monoclinic Ga2Al2TeSe5 (Cm) by LDA → formation energy -0.63 eV atom⁻¹
monoclinic GaAl3PAs3 (Cm), (010)-plane biaxial strain: -1% by LMBJ → computed Eg 2.07 eV
Mg2Hg2SSeTe2 (Cmm2) by TASK → computed lowest direct bandgap 1.374 eV
tetragonal intermetallic V2Ni3 (I4/mmm), cell parameters taken from V2Pd3 by PBEsol+SOC → electronic DOS in a window of about ±0.2 eV centered on the Fermi energy 1.327 states/eV per atom
Fr5CuO2Te (P4/mmm) by GGA-PBEsol → lowest zone-center optical phonon frequency (negative if imaginary) 24.41 cm⁻¹
MgCu2Sn (P4/mmm) by r²SCAN → theoretical density 6.949 g/cc, mean nearest-neighbor separation 2.788 Å, cell length a 4.184 Å, lattice parameter c 3.686 Å, mean distance d_avg of the 12 nearest atoms from the Cu site 2.845 Å
monoclinic Al3P2Sb (Cm), cell parameters taken from Ga3P2Sb by PET-OMAD-S (machine-learned potential) (remark: without LO-TO splitting) → ω_max(Γ) 431 cm⁻¹
tetragonal intermetallic Zr4NiSn (I422) by GGA-PBEsol → resistivity ρ at 300 K 137.8 μΩ-cm
trigonal GeSn2 (P3m1), +4.5% strain applied along the [0001] axis by r²SCAN → lowest zone-center optical phonon frequency (negative if imaginary) 26.87 cm⁻¹
Ta5Rh (P4/mmm), +1% biaxial strain in the (001) plane by r²SCAN → cell volume per atom 17.4 Å^3/atom
CdZn3S3Se (Pmm2) by HLE17 → harmonic mean of the directional hole effective masses 0.501 m_0
tetragonal intermetallic Ba2ZnAl (P4/mmm) by GGA-PBEsol (remark: without LO-TO splitting) → ω_max(Γ) 176 cm⁻¹